formula, space group, functional, theoretical band-gap energy [eV]
AlPdO2, "P63/mmc, hexagonal", DFT-LDA, 0.00